Calculated properties

r²SCAN+D3(BJ) predicts that the (010) BaMgAl2Si surface (space group #44) (9.2 Å thick film) has a work function of 3.34 eV.
HSE06 gives the (100) V5W2Cr surface (space group #139) (8.5 Å thick film) a work function of 4.93 eV.
PBEsol predicts that the (100) YPt2Cu surface (space group #139) (8.2 Å thick film) has a work function of 3.82 eV.
r2SCAN predicts that the (100) surface of UIr2Si2 (space group P4/nmm) (8.1 Å film) (remark: not the ground state; doubtful) has a work function of 4.24 eV.
optB88-vdW gives the (100) surface of V5Si (space group Cmmm) (8.1 Å film) a work function of 4.92 eV.
r2SCAN predicts that the (11-20) CaPuO4 surface (space group #166) (5.8 Å thick film) (remark: doubtful) has a work function of 4.73 eV.
PBEsol gives a slab model of the (100) surface of Fe2Co3Ni2 (roughly 8 angstroms thick, using the ordered phase's crystallographic axes, outermost iron atoms replaced by ruthenium) a work function of 4.46 eV.
HSE06 gives the (100) surface of Y4CS3 (space group I4/mmm) (10.8 Å film) a work function of 2.13 eV.
HSE06 gives the (110) MgTi2Nb surface (space group #123) (11.7 Å thick film) a work function of 4.26 eV.
LDA predicts that the (001) CrNi4 surface (space group #87) (6.9 Å thick film) has a work function of 5.02 eV.
PBEsol gives the (110) surface of Au5In (space group P2/m) (8.5 Å film) (remark: doubtful: the cells may differ in a second way, such as a distortion that only some of them made, so their differences needn't come from the stated change) a work function of 4.84 eV.
WC predicts that a (110) film of PdCd (about 11 Å thick) (remark: doubtful) has a work function of 4.28 eV.
PBEsol predicts that the (100) surface of CsCo2P2 (space group I4/mmm) (5.5 Å film) has a work function of 3.64 eV.
r2SCAN gives a slab model of the (001) surface of TiNiAl2 (roughly 12 angstroms thick, using the ordered phase's crystallographic axes, outermost aluminum atoms replaced by germanium) a work function of 4.84 eV.
LDA predicts that the (100) surface of PdF4 (space group Fdd2) (13.8 Å film) has a work function of 8.91 eV.
mBEEF predicts that the (110) surface of YAu3Ga2 (space group C2/m) (8.5 Å film) has a work function of 4.08 eV.
r²SCAN+SOC gives the (110) Ba4MgIn surface (space group #123) (12.0 Å thick film) a work function of 2.51 eV.
BLYP gives a slab model of the (110) surface of RhPdZnGa (ca. 8 Å thick, outermost gallium exchanged for aluminum) a work function of 4.50 eV.
WC gives a neutral Cu-site vacancy (V(Cu)) in a sheet of Cu2MoCl6 (36 atoms/cell) a work function of 5.83 eV.
r2SCAN gives the (110) ZrRhAu surface (space group #107) (12.1 Å thick film) a work function of 4.22 eV.
r2SCAN predicts that the (11-20) Ti3MoC4 surface (space group #166) (7.6 Å thick film) has a work function of 4.00 eV.
r²SCAN+SOC predicts that the (100) La2Pd2In surface (space group #127) (7.8 Å thick film) has a work function of 2.70 eV.
r2SCAN gives the (010) TaNb2W2Mo surface (space group #65) (11.4 Å thick film) a work function of 4.68 eV.
HSE06 predicts that the (100) surface of Ta4WC5 (space group C2/m) (13.5 Å film) has a work function of 4.21 eV.
r2SCAN gives the (110) surface of Y5ScAl4 (space group P4/mmm) (7.5 Å film) a work function of 3.51 eV.
r²SCAN+rVV10 predicts that the (010) VCoGe surface (space group #62) (5.5 Å thick film) (remark: doubtful) has a work function of 4.62 eV.
PBEsol predicts that the (100) surface of LaYBi (space group I4/mmm) (8.9 Å film) has a work function of 3.14 eV.
HSE06 gives the (100) Fe7Co surface (space group #139) (5.9 Å thick film) a work function of 4.68 eV.
HSE06 predicts that the (010) surface of NbVC (space group C2/m) (9.0 Å film) has a work function of 3.27 eV.
r2SCAN predicts that the (110) surface of Ta3W4Cr (space group P4/mmm) (11.1 Å film) has a work function of 4.79 eV.
BEEF-vdW gives an atomically thin sheet of NbSn3S8 (space group #12) (thickness of 2 layers) (remark: doubtful: the cells may differ in a second way, such as a distortion that only some of them made, so their differences needn't come from the stated change) a work function of 5.98 eV.
r2SCAN gives the (11-20) surface of SrNiSi2 (space group R3m) (3.9 Å film) a work function of 3.44 eV.